Calculated properties

We ran r²SCAN on Hf4NiN2 (Cmcm) and found that its density of states at the Fermi level is 0.48 per eV per atom. When BaNi2SbAs (I4mm) is calculated with r²SCAN, the density of states at the Fermi level is 0.68 per eV per atom. We ran r²SCAN on ZrZnGe (I4/mmm) and found that its density of states at the Fermi level is 0.36 per eV per atom. We ran r²SCAN on Sr2Pt7Ga12 (P-6) and found that its density of states at the Fermi level is 0.27 per eV per atom. When SrAg10Ga2 (Fmmm) is calculated with r²SCAN, the density of states at the Fermi level is 0.29 per eV per atom. We ran r²SCAN on Ti6TaFe5 (Immm) and found that its density of states at the Fermi level is 0.80 per eV per atom. We ran r²SCAN on CrFe (P4/nmm) and found that its density of states at the Fermi level is 0.79 per eV per atom. We ran r²SCAN on Mn2Au3 (C2/m) and found that its density of states at the Fermi level is 0.29 per eV per atom. When Sc6AgGa5 (Cmmm) is calculated with r²SCAN, the density of states at the Fermi level is 0.52 per eV per atom. We ran r²SCAN on Ni2SiP (Pbca) and found that its density of states at the Fermi level is 0.35 per eV per atom. We ran r²SCAN on Pd4Ag3Bi (I4/mmm) and found that its density of states at the Fermi level is 0.32 per eV per atom. We ran r²SCAN+rVV10 on CaLaBiO (P4/nmm) and found that its density of states at the Fermi level is 0.18 per eV per atom. We ran r²SCAN on Ti3NbSn2 (Cmmm) and found that its density of states at the Fermi level is 0.60 per eV per atom. We ran r²SCAN on NbMnGa (Imma) and found that its density of states at the Fermi level is 0.34 per eV per atom. When BaAl3Ge3 (Pm-3n) is calculated with r²SCAN, the density of states at the Fermi level is 0.14 per eV per atom. We ran r²SCAN on HfBe13 (Fm-3c) and found that its density of states at the Fermi level is 0.18 per eV per atom.